Simulation summary

strontium orthoarsenate [R-3m, no. 166] by r2SCAN => electron effective mass 0.43 m_0
rubidium neptunium bromide RbNp2Br7 [Cmmm, no. 65] by r2SCAN+rVV10 => electron effective mass 10.00 m_0
actinium manganese iron oxide Ac2MnFeO6 [Cmmm, no. 65] by r2SCAN+U => electron effective mass 1.20 m_0
CsCaZrF7 [Cmcm] by r2SCAN => electron effective mass 8.20 m_0
C10H12O4N2 [P-1, no. 2] by r2SCAN+rVV10 => electron effective mass 4.10 m_0
MgAl2Si6O16 [P1, no. 1] by r2SCAN => electron effective mass 0.56 m_0
C10H9ClO3 [P-1, no. 2] by r2SCAN+rVV10 => electron effective mass 4.70 m_0
C6H3F3 [C2/c] by r2SCAN+rVV10 => electron effective mass 5.80 m_0
LiBa3RuIrO9 [P63mc, no. 186] by r2SCAN => electron effective mass 2.40 m_0
BaCdSbF [P4/nmm, no. 129] by r2SCAN+rVV10 => electron effective mass 0.21 m_0
Ac2CdN2Br2 [C2/m, no. 12] by r2SCAN+rVV10 => electron effective mass 0.39 m_0
Rb4KPu3O12 [Im-3m] by r2SCAN => electron effective mass 2.10 m_0
silver sulfide Ag2S3 [Fdd2, no. 43] by r2SCAN+rVV10 => electron effective mass 0.62 m_0
CsCaAs [P4/nmm] by r2SCAN+rVV10 => electron effective mass 0.56 m_0
Sr2PdTeO6 [C2/m, no. 12] by r2SCAN => electron effective mass 2.70 m_0
C10H12FeN6O2PdS4 [P-1, no. 2] by r2SCAN+rVV10 => electron effective mass 0.82 m_0
rubidium cadmium protactinium selenide Rb2CdPaSe4 [P2/m, no. 10] by r2SCAN+rVV10 => electron effective mass 34.00 m_0
Ag3SbBr2F6 [C2/m] by r2SCAN => electron effective mass 0.45 m_0
Ni(CH3O2N2)2·2H2O [C2/c, no. 15] by r2SCAN+U+rVV10 => electron effective mass 32.00 m_0
UOIBr [Pc, no. 7] by r2SCAN+rVV10 => electron effective mass 5.30 m_0
NH4PbI3 [Pnma, no. 62] by r2SCAN+rVV10 => electron effective mass 0.51 m_0
cesium yttrium sulfide CsYS4 [P4/nbm, no. 125] by r2SCAN+rVV10 => electron effective mass 0.62 m_0
CsKAsP2 [Fmmm] by r2SCAN+rVV10 => electron effective mass 0.43 m_0
Sr2AuP [R3m] by r2SCAN+rVV10 => electron effective mass 0.42 m_0
cesium rubidium gold phosphide CsRb2Au3P2 [R-3m, no. 166] by r2SCAN+rVV10 => electron effective mass 0.35 m_0
Rb2AgBr3Cl [Amm2] by r2SCAN+rVV10 => electron effective mass 2.90 m_0
CsRbAgBi [P21/m] by r2SCAN+rVV10 => electron effective mass 0.26 m_0
cesium thulium zinc selenide CsTmZnSe3 [Cmcm, no. 63] by r2SCAN+rVV10 => electron effective mass 0.56 m_0
Pr3Mn2Sb3O14 [R-3m, no. 166] by r2SCAN+U => electron effective mass 0.42 m_0
thallium chromium selenide TlCr3Se5 [C2/m, no. 12] by r2SCAN => electron effective mass 1.10 m_0
PdPoBr2 [P21/m] by r2SCAN+rVV10 => electron effective mass 0.54 m_0
TlNiCoCl6 [P312] by r2SCAN+U+rVV10 => electron effective mass 4.60 m_0